a-SiO$_{2}$ (4.1 OH/nm²), reaction O-H* + Si2Cl6 → O-SiCl3* + SiHCl3 (first ligand exchange; SiCl3 = trichlorosilyl), 1.45 nm² cell
functional: HSE06-D3(BJ)//r²SCAN+rVV10
remark: r2SCAN+rVV10 missed its lab check on barriers; a lower path may exist; one patch of a glass that a learned potential made
forward barrier from the adsorbed state: 1.67 eV
ΔE$_{TS}$ (vs. separated reactants): 0.77 eV
reverse energy barrier from the product state before desorption: 2.93 eV
overall E$_{a}$ (max. rise from any state to a later state, incl. desorption): 1.67 eV

m-HfO$_{2}$, sulfur at the oxygen position neighboring zirconium at the hafnium position (S$_\text{O}$–Zr$_\text{Hf}$), charge -1, spin 1/2, on the O site with 3 Hf at a mean 2.08 Å, about C1 symmetry, nucleus: Zr with 6 O at 2.18 to 2.28 Å and 1 S at 2.40 Å, part of the defect and with the most spin
functional: PBEsol on HSE06 geometries
Voronoi atomic spin population ρ: 0.367 electrons